{"formula": "anosovite-type tritantalum pentanitride", "case": "substitutional Ni impurity at the Ta site (NiTa), on the 8f site with 6 N neighbours at a mean 2.09 Å", "xc": "DD-RSH-CAM", "remark": "less sure for a partly filled d or f shell; this method missed its lab check", "ε(2−/−) − E_v [eV]": 0.27, "E_c − ε(2−/−) [eV]": 2.03, "ε(3−/2−) − E_v [eV]": 0.88, "E_c − ε(3−/2−) [eV]": 1.42}
{"formula": "Pd_6/α-cristobalite SiO₂(101) with 4.9 single Si–OH groups per nm²", "case": "lowest heaped or upright form", "xc": "r2SCAN+rVV10", "remark": "may include a change of the surface itself", "shortest Pd-Pd bond length in the cluster [Å]": 2.53, "closest contact with a surface H atom [Å]": 2.29, "cluster net charge from Bader analysis [e]": 0.07, "sum of the Hirshfeld spin moments of the cluster atoms [μB]": 2.0, "adhesion energy of the cluster to the support, without cluster relaxation energy (positive = attractive) [eV]": 1.92}
{"formula": "amorphous mixed oxide of indium, gallium and zinc in the atomic proportions 3:1:2", "case": "O atom (bonded to 2 In and 1 Zn; 3.31 Å from the defect) at interstitial H (charge -1; as a hydroxyl; nearest metals Ga at 2.4 Å, In at 2.6 Å, In at 2.7 Å, Zn at 3.3 Å and In at 3.6 Å)", "xc": "DFT-r2SCAN", "remark": "such values missed their lab check; a learned potential made the glass; it may ionize in a larger cell; metals trap two of the electrons, and in HSE06 such forms are almost never as stable as charge +1", "¹⁷O QCC (C_Q) [MHz]": 4.22, "electric field gradient asymmetry parameter": 0.57}
{"formula": "6-atom Ru cluster on hydroxylated α-Al₂O₃(0001), with 15.3 bridging OH per nm²", "case": "lowest form found, unreacted with the surface", "xc": "DFT-PBEsol", "remark": "the same calculation in r2SCAN+rVV10 missed its lab check; rests on an intact structure that is metastable against reacting with the surface", "energy released per atom when isolated adatoms aggregate into the cluster (positive if exothermic) [eV]": 3.81, "binding energy of one atom to the rest of the adsorbed cluster, relative to an isolated adatom (positive if bound) [eV]": 5.41}
{"formula": "(001)-oriented silicon with an otherwise bare 2×1 surface and rebonded SB step edges", "case": "reaction CH3* + H* → CH4(g) (recombinative desorption) at two neighbouring rebonded atoms at a step's foot (Si-CH3 and Si-H), 4.73 nm² cell", "xc": "transition-state theory on HSE06-D3(BJ)//r2SCAN+rVV10", "remark": "r2SCAN+rVV10 missed its lab check on barriers; a structure isn't fully relaxed; its electronic state is in doubt; the steps were kept buckled, though a level form with spins is lower in some methods", "lg(k/s⁻¹) at 400 °C": -7.5, "lg(k/s⁻¹) at 600 °C": -2.7, "lg(k/s⁻¹) at 800 °C": 0.3, "lg(k/s⁻¹) at 1000 °C": 2.4}
{"formula": "gas-phase bond fission of CClI₂ yielding CClI + I", "xc": "PBE0-D3(BJ)//ωB97X-D3(BJ)", "remark": "not checked against measurements", "BDE(0 K) [eV]": 2.00}
{"formula": "non-crystalline Si₃N₄ with 4.3 surface NH₂ and 4.3 surface NH per square nanometer", "case": "reaction Mo(CO)6 → Mo(CO)5* + CO at a full inhibitor layer of butylamine (bound by BuNH2 → C4H11N*; 1.7 per nm²), 1.16 nm² cell, gas at 10 Pa", "xc": "transition-state theory on optB88-vdW//r2SCAN+rVV10", "remark": "not checked against measurements; its edge-sharing tetrahedra may be unusually reactive; one patch of a glass that a learned potential made; the reference layer relaxed to a lower form; the slab has a lower form; with estimated vibrations", "Arrhenius E_a of the reaction from the adsorbed state at 250 °C [eV]": 1.02, "log10 of the first-order rate constant for reaction of the adsorbed species, in s⁻¹, at 250 °C": 2.7, "lg(k_rev/s⁻¹), T = 250 °C": 5.3, "Arrhenius activation energy of the gaseous product's desorption step, 250 °C [eV]": 0.23, "lg(k_des/s⁻¹) for gaseous product desorption, T = 250 °C": 12.2, "log10 of the probability of reaction per gas-surface collision at 250 °C": -7.3}
{"formula": "In(OH)₂(H₂O)–OIn(OH)₂(H₂O) + H2O (aqueous In–O cleavage, In₂O₃ cluster model)", "case": "3 further explicit waters, in pure water, hydrolysis", "xc": "LC-ωPBE-D3(BJ)/SMD//B3LYP-D4", "remark": "this method missed its lab check; the metal has fewer neighbors than in many solids, so may react far more easily than its film; the metal may hold too few waters; ωB97M-V's barriers on metals are below measured ones; forms with a further bridge, which can be much lower, were left out", "Gibbs free energy barrier at 25 °C (largest rise from the reactants or any preceding minimum) [kJ mol⁻¹]": 39.6, "log10 k (Eyring, per bond, k in s⁻¹, 25 °C, pure water)": 5.9}
{"formula": "NH₃ on amorphous HfO₂ (6.7 F per nm²)", "case": "coverage 0.84 per nm², intact", "xc": "HSE06-D3//r2SCAN+rVV10", "remark": "not checked against measurements; one small patch, and a learned potential made the glass; the surface is metastable, as it has a lower form; a bond of the surface opens", "adsorption energy (negative if bound) [eV]": -1.61}
{"formula": "gas-phase dissociative electron attachment e⁻ + PGMEA → CH3OCH2C(CH3)OC(O)CH3 + H⁻", "case": "parent molecule: 1-methoxy-2-propyl acetate", "xc": "ωB97M-V//ωB97X-D3(BJ)", "remark": "not checked against measurements", "thermodynamic energy threshold E_thr at 0 K [eV]": 3.40}
{"formula": "trimolybdenum silicide", "sg": "Pm3̄n", "case": "unsupported nanowire of diameter 0.48 nm with its axis along [100], made, 6 atoms per repeat, as Mo4Si2", "xc": "PBEsol on rescaled r2SCAN geometries", "remark": "not checked against measurements", "energy per atom relative to the bulk crystal at 0 K (excess atoms referenced to diamond-structure Si) [eV atom⁻¹]": 1.927, "E_excess/A_nominal at 0 K (surplus atoms vs. diamond Si) [J m⁻²]": 2.55}
{"formula": "*CH₃CHNCH₃ → *CH₃CNCH₃ + *H on the Al/Ni-terminated NiAl(110) facet", "xc": "RPBE//rev-vdW-DF2", "activation energy from the adsorbed reactant [eV]": 1.02, "transition-state energy referenced to the vapour-phase reactant [eV]": 0.78}
{"formula": "a-MgSiO₃", "case": "reaction Mg-O + H2O → Mg-OH + H-O of one molecule with one Mg-O bond, at one 1.97 Å bond picked for a low transition state and for a low product, with the attacked Mg bonded to 4 O, and the leaving O to 1 Si and 2 Mg at angles of 91° and 141° to the bond, before the molecule comes", "xc": "r2SCAN+rVV10", "remark": "a learned potential made the glass", "net atomic charge on the attacked Mg (Bader) [e]": 1.70, "QTAIM charge of the leaving O atom [e]": -1.64}
{"formula": "iridium", "sg": "Fm3̄m", "case": "unsupported (110) film with a thickness of 0.68 nm, made, 5 atomic layers, with 9.5 N atoms/nm² adsorbed in an ordered layer on the top face, 300 K, current along [1-10]", "xc": "PBEsol + non-self-consistent spin-orbit coupling on rescaled r2SCAN geometries", "remark": "not checked against measurements", "Sharvin conductance per unit width [G₀/nm]": 10.9, "Sharvin conductance per unit area [×10¹⁵ S/m²]": 1.24, "per-area ballistic conductance ratio (G/A)/(G/A)_bulk": 0.639, "electrical conductivity normalized to the bulk value for the same constant relaxation time": 0.401}
{"formula": "W(C2H5)Cl4 adsorbed on W(110)", "xc": "r2SCAN+rVV10//rev-vdW-DF2", "remark": "the same calculation in rev-vdW-DF2 missed its lab check; some starts fell apart, so it may be short-lived", "formation energy w.r.t. W(s) + CH₄(g) + HCl(g) + H₂(g) [eV]": -4.57}
{"formula": "O vacancy at the 180° domain boundary on the (010) plane in polar Pca2₁ Hf₀.₅Zr₀.₅O₂", "case": "with the tetragonal pattern kept and the polar layers in register, cations ordered in planes that alternate along c, charge +2, defect at (0.25, 0.25, 0.25) of the non-polar parent's cell, 4-fold O site, one defect per 53 Å² of wall, wall moving with oxygen staying in its cation tetrahedron", "xc": "PBEsol on r2SCAN+rVV10 geometries", "remark": "not checked against measurements; the wall slides freely from some places; uncorrected for its images' field, which can attract the wall", "overall migration barrier of the domain wall past the defect in the easier direction [eV]": 0.863, "highest overall energy barrier for domain-wall motion past the defect in the harder direction [eV]": 0.929}
{"formula": "amorphous mixed oxide of indium, gallium and zinc in the atomic proportions 1:1:4", "case": "Zn atom (bonded to 4 O; 2.45 Å from the defect) at interstitial H (charge +1; as a hydroxyl; nearest metals Zn at 2.4 Å, Ga at 2.5 Å, Zn at 2.7 Å, Zn at 2.7 Å and Zn at 2.7 Å)", "xc": "DFT-r2SCAN", "remark": "such values missed their lab check; a learned potential made the glass; includes a lasting rearrangement of the glass; the sign means little, as η is near 1", "⁶⁷Zn NQCC (C_Q) [MHz]": -15.8, "electric field gradient asymmetry parameter": 0.98}
{"formula": "single Ru adatom on Mo(110) with 0.25 ML Sn substituted into the top layer", "xc": "RPBE", "remark": "not checked against measurements; the added element's arrangement is assumed", "ΔE_hop, easy direction [eV]": 1.134, "E_a for exchange with a surface atom [eV]": 0.753}
{"formula": "4H-SiC(0001) surface with each topmost Si atom capped by one OH", "case": "etch step (*C)3Si(OH) + HCl(g) → (*C)3SiCl + H2O(g) (HCl replacing OH), 0.98 nm² cell", "xc": "r2SCAN+rVV10", "remark": "on the hexagonally stacked one of this polytype's two terraces", "ΔZPE for reactant adsorption [eV]": 0.06, "ΔZPE of reaction (isolated reactants to isolated products) [eV]": 0.03}
{"formula": "gaseous Ru(PF3)3⁺", "case": "doublet, cation of: tris(trifluorophosphine)ruthenium", "xc": "ωB97X-D3(BJ)", "shortest center-to-ligand Ru-P distance [Å]": 2.143, "longest center-to-ligand Ru–P distance [Å]": 2.306, "minimum bond angle θ(P–Ru–P) [deg]": 89, "largest angle subtended at Ru by two P atoms [deg]": 179}
{"formula": "polar orthorhombic (Pca21) Hf0.5Zr0.5O2 with Ca on 3.12% of the cation sites and compensating vacancies on 1.56% of the O sites", "case": "(001) film at -2% biaxial strain, one quasi-random Zr16Hf15CaO63 cell", "xc": "r2SCAN+rVV10", "Born effective charge Z* of Ca (average) [e]": 2.56, "Born effective charge Z* of Hf (average) [e]": 5.22, "Born effective charge Z* of Zr (average) [e]": 5.31, "Born effective charge Z* of O (average) [e]": -2.63}
{"formula": "single Sb adatom on a freestanding 1T-HfS₂ monolayer", "xc": "dielectric-dependent range-separated hybrid r2SCAN", "remark": "such values missed their lab check", "ε(+/2+) − E_v [eV]": 1.20, "E_c − ε(+/2+) [eV]": 1.85, "ε(+2/+1) vs. vacuum [eV]": -6.29, "ε(0/+) − E_v [eV]": 2.02, "E_c − ε(0/+) [eV]": 1.03, "ε(+1/0) vs. vacuum [eV]": -5.47}
{"formula": "amorphous mixed oxide of indium, gallium and zinc in the atomic proportions 1:3:6", "case": "Ga atom (bonded to 4 O; to 5 O without the defect; 3.36 Å from the defect) at interstitial H (charge +1; as a hydroxyl; nearest metals Zn at 2.4 Å, Ga at 2.5 Å, Zn at 2.6 Å, Zn at 2.8 Å and Zn at 2.9 Å)", "xc": "DFT-r2SCAN", "remark": "such values missed their lab check; a learned potential made the glass; the sign means little, as η is near 1", "⁷¹Ga QCC (C_Q) [MHz]": 11.4, "electric field gradient asymmetry parameter": 0.95}
{"formula": "wurtzite zinc monoxide", "case": "substitutional F impurity at the O site next to a Zn vacancy (FO–VZn), charge 0, spin 1/2, about C1 symmetry, nucleus: Zn with 4 O at 1.93 to 2.01 Å, 2.01 Å from the atom with the most spin", "xc": "DFT-HSE06", "remark": "the isotropic part lacks core polarization", "isotropic hyperfine coupling constant of ⁶⁷Zn [MHz]": -18.1, "b(⁶⁷Zn) (hyperfine convention A∥ = a + 2b) [MHz]": 2.26}
{"formula": "orthorhombic Hf₀.₅Zr₀.₅O₂(100)/amorphous SiO₂ stack", "case": "O atom (bonded to 2 Hf at 2.11 to 2.23 Å and 2 Zr at 2.13 to 2.22 Å; 2.4 Å from the defect's centre; 5.0 Å into the orthorhombic Hf0.5Zr0.5O2 from the interface) at an O vacancy (charge -2; 5.7 Å into the orthorhombic Hf0.5Zr0.5O2 from the interface) in a stack", "xc": "PBEsol ΔSCF on HSE06 geometries", "remark": "atoms' shifts narrowly missed their lab check; one small model of the interface; the alloy is an ordered stand-in", "O 1s chemical shift relative to the same atom in the absence of the defect [eV]": -0.18, "initial-state contribution to the O 1s core-level shift relative to the same atom without the defect [eV]": -0.12, "final-state contribution to the O 1s core-level shift relative to the same atom without the defect [eV]": -0.06}
{"formula": "gas-phase reaction SiMe3(OH) → SiMe2(OH) + Me", "xc": "a collision-limit estimate on r2SCAN-D4//PBE0-D3(BJ)", "remark": "not checked against measurements", "upper limit of log10 k∞ (k∞ in s⁻¹) at 200 °C": -20.9, "upper limit of log10 k∞ (k∞ in s⁻¹) at 300 °C": -14.0, "upper limit of log10 k∞ (k∞ in s⁻¹) at 400 °C": -9.2}
{"formula": "pristine Ru(0001)", "case": "reaction Ru(C6H6)(chd) → Ru(chd)* + C6H6* (Ru(C6H6)(chd) = (benzene)(1,3-cyclohexadiene)ruthenium) at a full inhibitor layer of butanethiol (bound by BuSH → C4H9S* + ½ H2; 5.7 per nm²), less one molecule per cell,, 1.57 nm² cell, gas at 10 Pa", "xc": "transition-state theory on optB88-vdW//r2SCAN+rVV10", "remark": "not checked against measurements; a structure isn't fully relaxed; an upper limit; from a constrained structure, not a true saddle; the final products' energy is unknown; the true top may be higher; with estimated vibrations", "log10 of the net turnover frequency in s⁻¹ at 150 °C, neglecting competing reactions": -15.2, "log10 of the net turnover frequency in s⁻¹ at 250 °C, neglecting competing reactions": -12.7, "log10 of the net turnover frequency in s⁻¹ at 350 °C, neglecting competing reactions": -10.9}
{"formula": "gas-phase bond fission of TeO₂F yielding TeOF + O", "xc": "PBE0-D3(BJ)//ωB97X-D3(BJ)", "remark": "not checked against measurements", "BDE(0 K) [eV]": 2.47}
{"formula": "*CH₂CCH → *CH₂CC + *H on the Al/Ir-terminated IrAl(110) facet", "xc": "RPBE//rev-vdW-DF2", "remark": "a much lower path may exist", "activation energy from the adsorbed reactant [eV]": 1.41}
{"formula": "Ga–Sb bond cleavage in Ga(OH)₂(H₂O)-SbH₂ (a cluster model of GaSb) by HF in aqueous solution", "case": "3 further explicit waters, etchant at 1 mol/L, a path on which the metal first binds the new group", "xc": "ωB97M-V/C-PCM//B3LYP-D4", "remark": "this method missed its lab check; includes the metal's uptake of water; the metal may hold too few waters", "ΔG of the product complex vs. separated reactants (25 °C) [kJ mol⁻¹]": 6.5}
{"formula": "Rh", "sg": "Fm-3m", "case": "under a constant hydrostatic pressure of 4 GPa, in shear on (111) along [11-2], other stresses relaxed, stress and strain counted from the hydrostatic state", "xc": "DFT-r2SCAN", "relative volume change at 17.5% shear strain [%]": 1.2}
{"formula": "aqueous cleavage of the Si-N bond of Si(NH2)2F-NHSiH3 (a cluster model of silicon nitride) by water (helped by NH4⁺)", "case": "3 further explicit waters, etchant at 1 mol/L, associative path", "xc": "r2SCAN-D4/SMD//B3LYP-D4", "remark": "this method missed its lab check", "G(INT3, adduct) − G(separated reactants) at 25 °C [kJ mol⁻¹]": -31.1, "G_rel of the 4th TS (H transfer, 25 °C, zero at separated reactants) [kJ mol⁻¹]": -26.1, "G_rel of the 4th intermediate (adduct, 25 °C, separated reactants as reference) [kJ mol⁻¹]": -33.4, "Gibbs energy of the fifth transition state relative to the separated reactants (Si-O forms and H transfer, 25 °C) [kJ/mol]": -5.2, "Gibbs free energy of the fifth intermediate (adduct) relative to the separated reactants at 25 °C [kJ mol⁻¹]": -45.4, "Gibbs energy of the sixth transition state relative to the separated reactants (2 H transfers, 25 °C) [kJ/mol]": -32.1}